First-principles data

crystal & space group & case & method & remark & average phonon-defect relaxation rate 1/τ at 0.5 THz, force-constant change only [ns⁻¹] & average phonon-defect relaxation rate 1/τ at 1 THz, force-constant change only [ns⁻¹] & average phonon-defect relaxation rate 1/τ at 1.5 THz, force-constant change only [ns⁻¹] & average phonon-defect relaxation rate 1/τ at 2 THz, force-constant change only [ns⁻¹] & average phonon-defect relaxation rate 1/τ at 3 THz, force-constant change only [ns⁻¹] & average phonon-defect relaxation rate 1/τ at 4 THz, force-constant change only [ns⁻¹] \\
\hline
zinc-blende GaAs & F-43m & interstitial Mo, neutral, 1e20 defects/cm³ & HSE06 (partly with r²SCAN force constants) + T-matrix and Boltzmann transport & the same calculation in r2SCAN missed its lab check; from a small supercell, whose images affect the defect strongly & 0.026 & 0.59 & 8.9 & 110 & 100 & 52 \\